Within TASK on r2SCAN geometries, SnO2 (tetragonal, P42/mnm) with 2.08% Nb occupancy of the Sn site (5.7×10²⁰ cm⁻³) (without spin-orbit coupling, periodic arrangement of neutral dopant atoms, undoped bulk r2SCAN cell dimensions) (remark: the same calculation in HSE06 missed its lab check; dopant states pin the Fermi level, so the carrier count is an estimate) is found to have a theoretical change in the band gap on doping (between the host-like band edges) of 0.063 eV.
P-doped 2H-MoS2 (P63/mmc) with 2.08% of S sites substituted (7.7×10²⁰ cm⁻³) (neutral dopants periodically arranged in the layered bulk, cell fixed to the undoped r2SCAN+rVV10 one, spin-orbit interaction omitted) was studied in LAK on r2SCAN+rVV10 geometries (remark: the same calculation in HSE06 missed its lab check), where its theoretical change in the band gap on doping (between the host-like band edges) equals -0.076 eV.
Ge (Fd-3m) with Te on 3.12% of the Ge sites (1.4×10²¹ cm⁻³) (periodic array of neutral dopants, at the undoped r2SCAN lattice, no spin-orbit coupling, conduction band edge taken at L) was studied in HSE06 on r2SCAN geometries (remark: this method missed its lab check; the band edge that is followed isn't the host's outermost in this method), where its theoretical change in the band gap on doping (between the host-like band edges) equals -0.015 eV.
crystalline silicon (Fd-3m) with 3.9×10²⁰ cm⁻³ of arsenic impurities occupying 0.781% of the lattice sites (without spin-orbit coupling, periodic arrangement of neutral dopant atoms, undoped bulk r2SCAN cell dimensions) was studied in r2SCAN (remark: the same calculation in HSE06 missed its lab check), where its theoretical change in the band gap on doping (between the host-like band edges) equals -0.015 eV.
Ge-doped SnO2 (P42/mnm, 4.17% of Sn sites substituted, 1.1×10²¹ cm⁻³) (without spin-orbit coupling, periodic arrangement of neutral dopant atoms, undoped bulk r2SCAN cell dimensions) was studied in TASK on r2SCAN geometries (remark: the same calculation in HSE06 missed its lab check), where its theoretical change in the band gap on doping (between the host-like band edges) equals -0.144 eV.
Within r2SCAN, InP (F-43m) with S replacing 3.12% of the P atoms (6.1×10²⁰ cm⁻³) (without spin-orbit coupling, r2SCAN+rVV10 cell size and shape kept as before doping, periodically spaced neutral dopants) (remark: the same calculation in HSE06 missed its lab check) is found to have a theoretical change in the band gap on doping (between the host-like band edges) of -0.050 eV.
Within r2SCAN, 4H-SiC (space group P6₃mc) in which Sb replaces 2.78% of the Si atoms (1.3×10²¹ cm⁻³) (neutral impurity under periodic boundary conditions, cubic-like (k) site surrounded by 4 C, site-symmetry group 3m, cell held at the undoped r2SCAN lattice, without spin-orbit coupling) (remark: the same calculation in HSE06 missed its lab check; another form is close in energy, and other methods may prefer it) is found to have a theoretical change in the band gap on doping (between the host-like band edges) of -0.055 eV.
Ce-doped SnO2 (P42/mnm, 4.17% of Sn sites substituted, 1.1×10²¹ cm⁻³) (without spin-orbit coupling, periodic arrangement of neutral dopant atoms, undoped bulk r2SCAN cell dimensions) was studied in HSE06 on r2SCAN geometries (remark: this method missed its lab check), where its theoretical change in the band gap on doping (between the host-like band edges) equals 0.255 eV.